| formula | symmetry | system | functional | remark | result |
|---|---|---|---|---|---|
| cubic AlP | F-43m, #216 | (111)[1-10] shear loading, all other σij = 0 | r²SCAN | - | true shear stress at a shear strain of 21% 7.15 GPa; true shear stress at a shear strain of 24.5% 7.84 GPa; true shear stress at a shear strain of 28% 8.43 GPa; true shear stress at a shear strain of 31.5% 8.84 GPa; true shear stress at a shear strain of 35% 8.93 GPa; true shear stress at a shear strain of 38.5% 8.63 GPa |
| W(110) with 14.2 nm⁻² of F added to the clean surface | - | one impact of a neutral 15 eV Ar atom, incident along the normal, aimed at a point 0.1 Å from the middle of the widest gap between the top atoms, on a line that passes 1.92 Å from F 1.6 Å above the top and 1.74 Å from F 1.2 Å above the top, slab at 0 K, depths below the host's highest atom, negative above it | r2SCAN molecular dynamics | one trajectory, not a mean | rise in potential energy 1.3 fs into the simulation -0.03 eV; rise in potential energy 8.9 fs into the simulation 0.07 eV; rise in potential energy 16.6 fs into the simulation 0.92 eV; rise in potential energy 24.4 fs into the simulation 3.41 eV; rise in potential energy 35 fs into the simulation 7.03 eV; rise in potential energy 41.5 fs into the simulation 10.20 eV |
| amorphous indium gallium zinc oxide with an atomic ratio of In:Ga:Zn = 1:4:1 | - | O atom (bonded to 2 Ga and 2 Zn; 3.45 Å from the defect) at interstitial H (charge +1; as a hydroxyl; nearest metals Ga at 2.4 Å, Zn at 2.5 Å, In at 2.6 Å, In at 2.8 Å and Zn at 3.4 Å) | HSE06 on r2SCAN geometries | such values missed their lab check; a learned potential made the glass; the sign means little, as η is near 1 | ¹⁷O QCC (C_Q) 4.54 MHz |
| third transition state for Si–N bond breaking in aqueous silicon nitride etching by H2O with the aid of NH3 (cluster model Si(NHSiH3)2(NH2)-NHSiH3) | - | 3 further explicit waters, etchant at 1 mol/L, associative path; at this point: H transfer | B3LYP-D4/C-PCM | - | r(Si–N_leaving) 1.951 Å; modulus of the imaginary frequency ωi 748 1/cm |
| monoclinic As2Se3 | C2/m, #12 | bismuth incorporated on the arsenic sublattice, Wyckoff position 4i, 3-fold coordinated by Se at 2.47 Å on average, chemical potentials chosen to minimize the formation energy, μ_Bi = -0.79 eV and μ_As = 0 eV referenced to the elements | r2SCAN+rVV10 with HSE06 band edges | not checked against measurements | energy of formation for net charge 0 with the electron chemical potential at the VBM 0.12 eV; energy of formation for net charge -2 with the electron chemical potential at the VBM 2.26 eV; formation energy with the Fermi level at midgap 0.12 eV |
| cubic Si | Fd-3m, #227 | Si-site Cu impurity at the 90-degree Shockley partial dislocation, Burgers vector 1/6⟨112⟩, line along ⟨110⟩, glide plane (111), core structure: glide set, with the double-period reconstruction, one defect per 15.4 Å of line | r²SCAN | not checked against measurements | bulk defect level (+1/0) above Ev 0.09 eV; bulk defect level (0/-1) above Ev 0.30 eV; bulk defect level (-1/-2) above Ev 0.74 eV |
| SiO2 glass of ordinary density modelled by the bond-switching method | - | one NO molecule, at one cell's bottleneck, in a ring of 7 Si and 7 O atoms, centred 2.3 Å from the nearest atom of the undisturbed glass, closest contact N to O 2.52 Å | r2SCAN on r2SCAN+rVV10 geometries | not checked against measurements; the glass is a bond-switching model; the search can miss sites where the gas takes an electron or reacts | permeation barrier (highest point on the lowest-barrier path through the glass, relative to the free gas) 0.95 eV; diffusion barrier (highest point on the lowest-barrier path through the glass, relative to the lowest-energy site) 1.07 eV |
| gas-phase dissociation MgCp(vinyl) → MgCp + C2H3 | - | - | PBE0-D3(BJ)//ωB97X-D3(BJ) | not checked against measurements | bond dissociation energy at 0 K 2.92 eV |
| SiH3CH3 adsorbed on a Co/Si-terminated CoSi(100) slab already carrying 3.2 Me-amd per nm² | - | 1.56 nm² cell, Me-amd: N,N'-dimethylacetamidinate | rev-vdW-DF2 | it may split as it lands; the layer has a lower arrangement that the search missed | net atoms-in-molecules (AIM) charge of the adsorbate -0.14 e; adsorption-induced work function shift Δφ 0.12 eV; maximum harmonic vibrational wavenumber of the adsorbate 3046 1/cm |
| B adatom on Rh(211) precovered with 10.3 B atoms per nm² | - | supercell area of 1.07 nm² | rev-vdW-DF2 | this method missed its lab check on clean surfaces | energy of formation from BH3(g) and H2(g) -1.31 eV; adsorption energy difference from the bare surface (positive if weaker) 0.82 eV |
| clean Ge(100)-p(2×2) with buckled dimers | - | Al atom (in CH3Al; bonded to C, and to 3 Ge of the surface) of the adsorbed product of the step AlMe2* → AlMe* + Me* (earlier: AlMe3 monomer dissociates at its bond to Me), coverage = 0.78/nm2 | PBEsol ΔSCF on r2SCAN+rVV10 geometries | not checked against measurements; the product may have lower forms | Al 2p3/2 core-level shift vs. Al bonded to 3 C in gas-phase Al(CH3)3 -1.56 eV |
| amorphous gallium zinc oxide with an atomic Ga:Zn ratio of 1:5 | - | O atom (bonded to 1 Ga and 3 Zn; 3.97 Å from the defect) at an O vacancy with one H 2.3 Å away (charge -1; as H on metal; the missing O was bonded to 1 Ga and 3 Zn; the metals nearest to the vacant site are Zn at 1.3 Å, Ga at 1.5 Å, Zn at 2.0 Å, Zn at 2.4 Å and Zn at 3.5 Å) | r²SCAN | such values missed their lab check; a learned potential made the glass; metals trap two of the electrons, and in HSE06 such forms are almost never as stable as charge +1 | ¹⁷O QCC (C_Q) 4.79 MHz; electric field gradient asymmetry parameter 0.32 |
| HCl-treated TiO2 anatase (101) (bare before treatment, 7.8 HCl/nm² adsorbed) | - | removal of one surface atom as TiCl4(g), 1.16 nm² supercell | rev-vdW-DF2//r2SCAN+rVV10 | not checked against measurements; a rebuilt layer, which a real surface needn't reach; an upper bound | energy required for removal at the least strongly held site found, any ligands being taken from the surface 2.16 eV |
| the second intermediate in the aqueous cleavage of the Si-O bond of Si(CH3)2(OH)-OSiH3 (a cluster model of a low-k organosilicate) by H2PO4⁻ | - | 3 further explicit waters, etchant at 1 mol/L, associative path; at this point: adduct | B3LYP-D4/C-PCM | - | r(Si–O_leaving) 1.778 Å |
| SiCl2OCH(CH3)2(a) → SiClOCH(CH3)2(a) + Cl(a) on Ti5Si3(0001)-Si/Ti | - | - | harmonic transition-state theory on rev-vdW-DF2 | this method missed its lab check on barriers; the program warned about an electronic state; further bonds break past the saddle | log10 kf(200 °C) in s⁻¹ 4.3; log10 kf(300 °C) in s⁻¹ 5.8; log10 kf(400 °C) in s⁻¹ 6.9; log10 of the site-normalized backward rate constant in s⁻¹ at unit coverages, 300 °C -6.3 |
| Si DB (three Si back bonds) with the DB atom replaced by B near the Si2N2O/Si(001) interface | - | Si side of interface 2, d = 1.0 Å | HISS | one site in one model; shallow levels aren't counted | equilibrium charge state at EF = E_VBM of Si 0.00 e; most stable charge state for a Fermi level at the Si conduction-band edge -1 e |
| tetragonal HfSiO4 | I41/amd, #141 | complex formed by phosphorus incorporated on the silicon sublattice and yttrium incorporated on the hafnium sublattice, minimum-energy configuration at every charge state | HSEsol | its two charges lie on unlike sites or axes; not checked against measurements | transition level (0/2−) above Ev 6.08 eV; pressure coefficient of ε(0/-2) − EV 22 meV/GPa; ∂(E_CBM − ε(0/-2))/∂P 0 meV/GPa |
| dissociation of adsorbed Al(CH3)2Cl into adsorbed Al(CH3)2 and Cl on CH2CHCH2-precovered Al/Ir-terminated IrAl(110) (2.9 CH2CHCH2/nm²) | - | supercell area of 1.02 nm² | harmonic transition-state theory on rev-vdW-DF2 | this method missed its lab check on clean surfaces' barriers; the layer rearranges into a higher form than its reference, and a lower one may exist; may be too fast, as any rise to the separated fragments isn't counted | log10 kf(200 °C) in s⁻¹ -0.8; log10 kf(300 °C) in s⁻¹ 1.5; log10 kf(400 °C) in s⁻¹ 3.1; log₁₀ of the reaction probability per gas-surface collision at 300 °C, without blocking by the layer -2.7 |
| a-Al2O3 on a-SiO2 | - | O atom (bonded to 1 Si at 1.60 Å and 1 Al at 1.74 Å with an angle of 134°; 2.5 Å from the defect's centre; 1.2 Å into the amorphous SiO2 from the interface) at an O vacancy with added H (charge +1; 1.1 Å into the amorphous Al2O3 from the interface) in a stack | HSE06 ΔSCF | atoms' shifts narrowly missed their lab check; one small model of the interface; includes this model's interface dipole | O 1s core-level shift with respect to the mean binding energy in the interior of a-Al2O3 without the defect -0.05 eV |
| clean ruthenium (0001) surface | - | ordered monolayer of the thiol C6H5F9S (R-SH → RS* + ½ H2, R = 1H,1H,2H,2H-perfluorohexyl), packing density 2.65 molecules/nm², 1 per supercell | r2SCAN+rVV10 on rev-vdW-DF2 geometries | not checked against measurements | average reaction energy per adsorbate (uncoated surface and gas as reference, negative = favourable) -2.95 eV; bare-substrate work function 5.18 eV |
| cubic GaAs | F-43m, #216 | Sb_As at the perfect screw dislocation, Burgers vector 1/2⟨110⟩, line along ⟨110⟩, core structure: glide set, reconstructed with a double period, one defect per 16.0 Å of line | HSE06 on r2SCAN geometries | not checked against measurements | thermodynamically stable defect charge state at the core, midgap Fermi level 0.00 e; most stable charge state in the bulk with the Fermi level at mid-gap 0.00 e; charge transition level ε(0/-1) at the dislocation core, relative to the bulk VBM 1.11 eV |
| trigonal V2N | P-31m, #162 | oxygen interstitial defect, in 1 bar H2O + 1 bar H2, provided no compound precipitates | r²SCAN | not checked against measurements; beyond the dilute limit, so only a formal value | log₁₀ ceq (dissolved O atoms per host atom, T = 100 °C) -1.8 |
| Cu(dmap) adsorbed on Al-terminated θ-CuAl2(001) precovered with 10.9 O per nm² | - | 1.83 nm² cell, dmap: 1-dimethylamino-2-propoxide | r2SCAN+rVV10//rev-vdW-DF2 | the same calculation in rev-vdW-DF2 missed its lab check on clean surfaces; the surface itself rearranges; the layer rearranges into a lower form than its reference | formation energy (reference states: Cu(s), CH4(g), H2O(g), NH3(g), H2(g)) 3.10 eV |
| hexagonal La2O3 | P-3m1, #164 | titanium incorporated on the lanthanum sublattice, charge -1, atom: O with 3 La at 2.26 to 2.36 Å, 3.3 Å from the defect | r2SCAN ΔSCF | such values missed their lab check; the ground state's spin is unsure | O 1s binding energy shift with respect to the corresponding site in the pristine bulk -0.58 eV; O 1s binding energy minus its site-averaged value in the defect-free lattice -0.45 eV; initial-state O 1s binding-energy shift with respect to the corresponding site in the pristine crystal -0.49 eV; final-state relaxation contribution to the O 1s BE shift from the perfect-lattice value at the same site -0.09 eV |
| reaction HfHCp(NH)Cl* → HfHCpCl* + NH* on Hf/N-terminated HfN(100) | - | - | rev-vdW-DF2 | this method puts whole depositions too far uphill | energy of reaction with all species adsorbed separately 1.43 eV |
| SiO2 on Si(001) under 1.5% biaxial compression | - | Si vacancy (charge -1; spin moment 1 μB; 2.1 Å into the Si from the interface; nearest its centre are Si at 1.5 Å, Si at 2.1 Å and Si at 2.1 Å) in a stack | PBEsol on HSE06 geometries | atoms' shifts narrowly missed their lab check; one small model of the interface | defect-induced chemical shift of the silicon 2p binding energy (initial state, one atom, 3rd highest value among 3 environments at 4.0 Å from the defect centre) -0.44 eV; initial-state Si 2p core-electron binding energy shift (ΔCEBE) induced by the defect on one atom lying 4.0 Å from its centre, the 2nd of 3 classes at that radius from highest to lowest value -0.24 eV; defect-induced Si 2p core-level binding energy shift (initial-state approximation, single atom at 4.0 Å from the defect centre, highest-valued of 3 groups there) -0.17 eV; initial-state Si 2p binding energy shift due to the defect, for a single atom 4.1 Å from the defect centre -0.45 eV |
| Nb4N3 | I4/mmm | Fe migration by the vacancy mechanism, on Nb's site, paired with a vacancy of Nb | r²SCAN | not checked against measurements; activation energies built on it missed their lab check | migration energy in the (001) plane 3.44 eV; upper bound on the migration barrier for three-dimensional diffusion 3.73 eV; highest saddle-point energy for solute jumps, relative to the most stable solute–vacancy pair 1.30 eV |
| amorphous indium gallium zinc oxide with an atomic ratio of In:Ga:Zn = 1:1:4 | - | Zn atom (bonded to 4 O; 2.45 Å from the defect) at interstitial H (charge +1; as a hydroxyl; nearest metals Zn at 2.4 Å, Zn at 2.4 Å, Zn at 2.4 Å, Zn at 2.6 Å and In at 2.7 Å) | r²SCAN | such values missed their lab check; a learned potential made the glass; includes a lasting rearrangement of the glass | ⁶⁷Zn NMR quadrupolar coupling parameter C_Q 16.4 MHz; electric field gradient asymmetry parameter 0.59 |
| surface-fluorinated rutile-type SnO2(110) with an areal F density of 9.3 nm⁻² | - | reaction Sn* + 4 F* + 2 Hdmae(g) → Sn vacancy + SnF2(dmae)2(g) + 2 HF(g) (dmae = 2-dimethylaminoethoxide) at a top Sn atom (originally bonded to 5 O and 1 F), 1.29 nm² supercell | r2SCAN+rVV10 | this method missed its lab check on which materials etch; sensitive to the slab's thickness | energy of the overall reaction per atom removed 4.61 eV |
| splitting of Al(CH3)3* into Al(CH3)2* and CH3* on the (110) face of molybdenum with preadsorbed oxygen at 6.2 × 10¹⁴ cm⁻² | - | supercell area of 1.12 nm² | harmonic transition-state theory on optB88-vdW//rev-vdW-DF2 | the same calculation in rev-vdW-DF2 missed its lab check on clean surfaces' barriers; an adsorbed state may be short-lived; may be too fast, as any rise to the separated fragments isn't counted | log10 kf(200 °C) in s⁻¹ 12.4; log10 kf(300 °C) in s⁻¹ 12.5; log10 kf(400 °C) in s⁻¹ 12.5 |
| adsorbed AlCl3 on the Al-terminated (100) surface of RuAl at a preadsorbed Al coverage of 14.9 atoms nm⁻² | - | supercell area of 1.07 nm² | RPBE//rev-vdW-DF2 | the same calculation in rev-vdW-DF2 missed its lab check on clean surfaces; the layer is metastable | adsorbate binding energy (negative = attractive) -0.79 eV; adsorption energy difference from the bare surface (positive if weaker) 0.89 eV |
| gas-phase reaction RuCl2(CO)3 + N2H4 → Ru(NH2NH)Cl(CO)3 + HCl | - | - | ωB97M-V//ωB97X-D3(BJ) | this method missed its lab check on transition metals' reaction enthalpies | reaction enthalpy ΔHr (298 K) -45.5 kJ mol⁻¹; reaction Gibbs energy ΔrG at 100 °C and 1 bar -31.7 kJ mol⁻¹; reaction Gibbs energy ΔrG at 200 °C and 1 bar -28.4 kJ mol⁻¹; reaction Gibbs energy ΔrG at 300 °C and 1 bar -25.2 kJ mol⁻¹; reaction Gibbs energy ΔrG at 400 °C and 1 bar -22.2 kJ mol⁻¹ |